A C atom (in C13H17HfO4; bonded to H, 2 C and Hf; C-C 1.41 to 1.42 Å, C-Hf 2.53 Å; one of 4 alike) of the adsorbed product of the step O-Hf(MeCp)2(OMe)* + O3 → O-Hf(MeCp)(OMe)(MeCpO3)* (earlier: Hf(MeCp)2Me(OMe) binds at O-H and loses Me as CH4) on α-cristobalite SiO2(101) with 4.9 single silanols per nm² (coverage 0.61 per nm²) was studied in r2SCAN+rVV10 (remark: the product may have lower forms), where its C-H bond distance equals 1.08 Å and its z − z(top heavy atom of the adsorbate-free surface) equals 3.1 Å.
A C atom (bonded to 3 H and C; one of 9 alike) of gaseous tris(tert-butoxo)bismuth (Bi(OtBu)3) (isolated molecule) was studied in r2SCAN+rVV10, where its C-H bond distance equals 1.09 Å and its carbon–carbon bond length equals 1.53 Å.
Within r2SCAN+rVV10, a C atom (in C9H21O3Ti; bonded to H, O and 2 C; one of 3 alike) of the adsorbed product of the step N-H* + Ti(OiPr)4 → N-Ti(OiPr)3* + iPrOH on β-Si3N4 (0001) with surface densities of 6.0 nm⁻² for NH2 and 6.0 nm⁻² for NH (adsorbed at an areal density of 0.67/nm²) (remark: the product may have lower forms) is found to have a C-H bond distance of 1.10 Å, a C-O bond distance of 1.41 Å, a carbon–carbon bond length of 1.52 Å and a z − z(top heavy atom of the adsorbate-free surface) of 2.9 Å.
A C atom (in C9H24HfN3; bonded to 3 H and C; one of 3 alike) of the adsorbed product of the step O-H* + Hf(NEtMe)4 → O-Hf(NEtMe)3* + HNEtMe on (OH + H)/Si(100)-(2×1) (one pair per dimer, all OH on one side of the row) (adsorbed at an areal density of 0.85/nm²) was studied in r2SCAN+rVV10 (remark: the product may have lower forms), where its C-H bond distance equals 1.09 Å, its carbon–carbon bond length equals 1.52 Å and its z − z(top heavy atom of the adsorbate-free surface) equals 2.2 Å.
A C atom (bonded to H, 2 C and Zr; one of 5 alike) of intact adsorbed ZrCp(NMe2)3 on Ru(0001), with a quarter layer of O in hcp hollows (2×2) (coverage 0.99 per nm²) was studied in r2SCAN+rVV10, where its C-H bond distance equals 1.08 Å, its carbon–carbon bond length equals 1.41 Å, its C-Zr bond distance equals 2.58 Å and its z − z(top heavy atom of the adsorbate-free surface) equals 4.0 Å.
A C atom (bonded to 3 H and C; C-C 1.54 Å) of intact adsorbed AlEt3 on adsorbate-free (111) surface of CoSi2 with Si/Co/Si as its top three atomic layers (adsorbed at an areal density of 0.91/nm²) was studied in r2SCAN+rVV10 (remark: at best metastable, as a reacted form is lower), where its C-H bond distance equals 1.09 Å and its z − z(top heavy atom of the adsorbate-free surface) equals 2.7 Å.
A C atom (bonded to 3 H and Al; C-Al 1.96 Å) of intact adsorbed AlMe3 on amorphous HfO2 surface at a coverage of 6.7 OH per nm² (adsorbed at an areal density of 0.84/nm²) was studied in r2SCAN+rVV10 (remark: one small patch, and a learned potential made the glass; a bond of the surface opens), where its C-H bond distance equals 1.09 Å and its z − z(top heavy atom of the adsorbate-free surface) equals 3.0 Å.
Within r2SCAN+rVV10, a C atom (in a molecule with no bond to the surface; bonded to H and 2 C; one of 2 alike) of intact adsorbed pyrrole on amorphous Al2O3 surface at a coverage of 7.2 OH per nm² (adsorbed at an areal density of 0.90/nm²) (remark: one small patch, and a learned potential made the glass; the surface is metastable, as it has a lower form; a bond of the surface opens) is found to have a C-H bond distance of 1.08 Å, a shortest C–C bond length of 1.38 Å, a d_max(C–C) of 1.42 Å and a z − z(top heavy atom of the adsorbate-free surface) of 0.7 Å.
A C atom (in C10H9ClHf; bonded to H, 2 C and Hf, and to Mo of the surface; one of 2 alike) of reacted HfCp2Cl2 (split into C10H9ClHf (on Mo), H (on Mo) and Cl (on Mo)) on bare Mo(110) (coverage 0.89 per nm²) was studied in r2SCAN+rVV10 (remark: other products may be lower), where its C-H bond distance equals 1.10 Å, its shortest C–C bond length equals 1.42 Å, its d_max(C–C) equals 1.45 Å, its C-Hf bond distance equals 2.53 Å, its adsorbate–surface C–Mo bond length equals 2.66 Å and its z − z(top heavy atom of the adsorbate-free surface) equals 2.6 Å.
Within r2SCAN+rVV10, a C atom (in C6H16NSi; bonded to H, 2 C and N; one of 2 alike) of reacted SiH3(NiPr2) (split into C6H16NSi (on Ga and O) and H (on Zn)) on pristine am-InGaZnO4 surface (adsorbed at an areal density of 0.86/nm²) (remark: one small patch, and a learned potential made the glass; other products may be lower) is found to have a C-H bond distance of 1.09 Å, a carbon–carbon bond length of 1.52 Å, a C-N bond distance of 1.54 Å and a z − z(top heavy atom of the adsorbate-free surface) of 0.3 Å.
Within r2SCAN+rVV10, a C atom (in C3H9Si; bonded to 3 H and Si; one of 3 alike) of the adsorbed product of the step SiMe3(NMe2) → SiMe3* + NMe2* on bare GaAs(110) (coverage 0.74 per nm²) (remark: the product may have lower forms) is found to have a C-H bond distance of 1.09 Å, a C-Si bond distance of 1.87 Å and a z − z(top heavy atom of the adsorbate-free surface) of 2.3 Å.
A C atom (bonded to 3 H, and to 3 Cu of the surface) of intact adsorbed CH3 on bare Cu(111) (coverage 1.14 per nm²) was studied in r2SCAN+rVV10, where its C-H bond distance equals 1.10 Å, its d_min(C_ads–Cu_surf) equals 2.20 Å, its C-Cu bond length to surface (max) equals 2.21 Å and its z − z(top heavy atom of the adsorbate-free surface) equals 1.7 Å.
Within r2SCAN+rVV10, a C atom (in C10H9Ru; bonded to H, 2 C and Ru; one of 9 alike) of reacted RuCp2 (split into C10H9Ru (on Co) and H (on Co)) on bare Co(0001) (coverage 1.19 per nm²) (remark: other products may be lower) is found to have a C-H bond distance of 1.08 Å, a shortest C–C bond length of 1.42 Å, a d_max(C–C) of 1.43 Å, a C-Ru bond distance of 2.20 Å and a z − z(top heavy atom of the adsorbate-free surface) of 4.3 Å.
A C atom (in C4H10AlO; bonded to 3 H and C; C-C 1.52 Å) of reacted AlMe2(OiPr) (split into C4H10AlO (on Ir and O) and CH3 (on O)) on (2×2)-O_fcc/Ir(111) at θ_O = 0.25 (adsorbed at an areal density of 0.98/nm²) was studied in r2SCAN+rVV10 (remark: other products may be lower), where its C-H bond distance equals 1.09 Å and its z − z(top heavy atom of the adsorbate-free surface) equals 2.4 Å.
Within r2SCAN+rVV10, a C atom (bonded to 3 H and C; one of 3 alike) of gaseous (tert-butylimido)tris(dimethylamido)tantalum (Ta(NtBu)(NMe2)3) (isolated gas-phase molecule) is found to have a C-H bond distance of 1.09 Å and a carbon–carbon bond length of 1.53 Å.
A C atom (in C4H4; bonded to H and 2 C, and to W of the surface) of reacted thiophene (split into C4H4 (on W) and S (on W)) on bare W(110) (coverage 0.88 per nm²) was studied in r2SCAN+rVV10 (remark: other products may be lower), where its C-H bond distance equals 1.09 Å, its carbon–carbon bond length equals 1.44 Å, its adsorbate–surface C–W bond length equals 2.27 Å and its z − z(top heavy atom of the adsorbate-free surface) equals 2.3 Å.
Within r2SCAN+rVV10, a C atom (in C2H5S; bonded to 3 H and C) of the adsorbed product of the step OH* + EtSH → SEt* + H2O on hydroxylated bixbyite Y2O3(111), with 3.1 bridging OH per nm² (coverage 0.52 per nm²) (remark: the product may have lower forms) is found to have a C-H bond distance of 1.09 Å, a carbon–carbon bond length of 1.52 Å and a z − z(top heavy atom of the adsorbate-free surface) of 2.4 Å.
A C atom (bonded to 2 H, C and Cu) of gaseous (hexafluoroacetylacetonato)(vinyltrimethylsilane)copper (Cu(hfac)(vtms)) (isolated gas-phase molecule) was studied in r2SCAN+rVV10, where its C-H bond distance equals 1.09 Å, its carbon–carbon bond length equals 1.40 Å and its C-Cu bond distance equals 1.96 Å.